Simulation summary

single Rh adatom at an A-type step on Rh(111) with 50% Sn in the edge row, at every other site by PBEsol (remark: the added element's arrangement is assumed) => nearest-neighbour distance to Rh at the foot of the step 2.52 Å, AIM atomic charge at the step's foot -0.10 e, Hirshfeld local magnetic moment magnitude at the bottom of the step 0.00 μ_B